{"compound": "orthorhombic HfO2", "space_group": "Pca21", "system": "Si-for-Hf substitution paired with an O interstitial, charge +1, spin 1/2, about C1 symmetry, nucleus: Hf with 8 O at 2.03 to 2.87 Å, 2.87 Å from the atom with the most spin", "method": "DD-PBE0 on HSE06 geometries", "remark": "the electron may be partly the host's own", "Voronoi spin population of the atom [electrons]": 0.000}
{"compound": "α-cristobalite SiO2(101) with 4.9 Si-CH3 per nm²", "system": "etch step (*O)3Si(CH3) + HF(g) + NH3(g) → (*O)3SiF + CH4(g) + NH3(g) (HF replacing CH3, with NH3 as the proton's relay), 1.63 nm² cell", "method": "RPBE//r2SCAN+rVV10", "remark": "not checked against measurements", "total adsorption energy of the two co-adsorbed reactants (negative for exothermic adsorption) [eV]": -0.27, "E_rxn (non-interacting products minus non-interacting reactants) [eV]": -1.65, "energy of reaction from infinitely separated reactants to surface-bound products prior to desorption [eV]": -1.36, "energy required to desorb both gaseous products [eV]": -0.28}